Simulation summary

oxygen vacancy (V_O) close to the interface between amorphous Al2O3 and amorphous InGa3Zn2O8, 0.4 Å into the amorphous Al2O3 from interface 2 by r2SCAN (remark: one site in one model; shallow levels aren't counted; includes a wider rearrangement of the stack; a lower structure may be missing) → only stable charge state within the gap of amorphous InGa3Zn2O8 2 e